[DFT-r2SCAN] TiNbMo4Ru2 in R-3m, (10-10) surface, 3.8 Å film: D(E) averaged from about 0.2 eV below to about 0.2 eV above EF = 0.870 states/eV per atom